Calculated properties

We ran optB88-vdW//rev-vdW-DF2 on MoCp(CO)2(NO) adsorbed on Mo(110) precovered with 4.6 H per nm² (A = 1.75 nm²) (remark: the same calculation in rev-vdW-DF2 missed its lab check on clean surfaces) and found that its adsorption energy ΔE_ads (exothermic negative) is -5.89 eV.
We ran r2SCAN+rVV10 on the reaction BH2* → BH* + H* (decomposition of an adsorbed fragment; the group's H moves to a surface Si atom that is three or more bonds from its site, and its B atom bonds to a surface Si atom that is two bonds from its site) at the two atoms of one dimer (Si-BH2 and Si-H) on otherwise clean 2×1-reconstructed Si(001) with one Ge atom at the closest like top site that shares no bond with the site (surface supercell of 2.36 nm²) (remark: a bare dimer is flat rather than buckled in some state; the surface rearranged as it relaxed) and found that its zero-point energy correction to the reaction energy is 0.01 eV.